DFT results

According to r2SCAN+rVV10//rev-vdW-DF2, the surface reaction SiHCl$_3$* → SiHCl$_2$* + Cl* on the silicon-terminated (111) face of C54-phase TiSi$_2$ at an initial N(CH$_3$)$_2$ coverage of 3.7 per nm² (1.36 nm² cell) (remark: the same calculation in rev-vdW-DF2 missed its lab check on clean surfaces' barriers; the layer rearranges into a higher form than its reference, and a lower one may exist; the barrier may be too high, as the path starts above the reactants' lowest state; the surface itself rearranges; only an estimate, as no saddle converged) has a reverse reaction barrier with respect to separately adsorbed products of 1.40 eV.
At the rev-vdW-DF2 level, CHCCHCC(ads) → CHCC(ads) + CHC(ads) on IrAl(110) (Al/Ir termination, Al precoverage 15.6 nm⁻²) (1.02 nm² cell) (remark: this method missed its lab check on clean surfaces' barriers; the surface itself rearranges; the barrier may be too high, as the path starts above the reactants' lowest state; the products may have a lower form, or attract) shows a reverse reaction barrier with respect to separately adsorbed products of 0.61 eV.
At the RPBE//rev-vdW-DF2 level, the SiH$_3$CH$_3$* → SiH$_2$CH$_3$* + H* elementary reaction on Si-terminated PtSi ((011) facet, axes b < a < c) with an Cl precoverage of 6.3 per nm² (1.58 nm² cell) (remark: the surface itself rearranges) shows a reverse reaction barrier with respect to separately adsorbed products of 0.46 eV and a TS energy vs. gas-phase reactant of 1.41 eV.
According to rev-vdW-DF2, the reaction Ni(CH2CHCH)* → Ni* + CH2CHCH* on Ni-terminated δ-Ni2Si(100) (axes b < a < c) precovered with 8.6 SiCl per nm² (1.05 nm² cell) (remark: this method missed its lab check on clean surfaces' barriers; the layer rearranges into a lower form than its reference; the surface itself rearranges; the layer rearranges into a higher form than its reference, and a lower one may exist; the layer has a lower arrangement that the search missed; the barrier may be far too high, as the path may not begin at the reactant's lowest pose; the saddle has no imaginary mode on a rigid slab) has a reverse reaction barrier with respect to separately adsorbed products of 0.70 eV.
According to rev-vdW-DF2, H$_2$O* + F* → HF* + OH* over Ru(0001) at an F precoverage of 11.8 per nm² (1.02 nm² cell) (remark: this method missed its lab check on clean surfaces' barriers; an adsorbed state may be short-lived) has a reverse reaction barrier with respect to separately adsorbed products of 0.58 eV.
According to rev-vdW-DF2, the elementary step CoH(PF$_3$)$_4$* → Co(PF$_3$)$_4$* + H* on the Si-terminated (111) surface of CoSi$_2$ at a preadsorbed Si coverage of 6.1 nm⁻² (1.49 nm² cell) (remark: this method missed its lab check on clean surfaces' barriers; the surface itself rearranges; the barrier may be too low, as DFT didn't follow the whole path) has a reverse reaction barrier with respect to separately adsorbed products of 1.52 eV.
According to RPBE//rev-vdW-DF2, the reaction SiH2I2* → SiH2I* + I* on Si-terminated IrSi(011) (axes b < a < c) precovered with 2.5 CH2CHCH2 per nm² (1.57 nm² cell) (remark: the saddle is mainly another motion than the bond's breaking) has a reverse reaction barrier with respect to separately adsorbed products of 2.56 eV.
At the RPBE//rev-vdW-DF2 level, SiH$_3$CH$_3$* dissociation to SiH$_2$CH$_3$* and H* on the Ni/Si-terminated NiSi(111) surface at a preadsorbed PF$_3$ coverage of 2.6 nm⁻² (1.16 nm² cell) (remark: the layer rearranges into a higher form than its reference, and a lower one may exist) shows a reverse reaction barrier with respect to separately adsorbed products of 1.66 eV.